First-principles data

Task: estimate the r2SCAN result for CaCu2SiSe4 in I222.
Answer: hole mass (harmonic mean over directions) 0.327 m_e and highest zone-centre vibration of the computed cell 412.4 cm⁻¹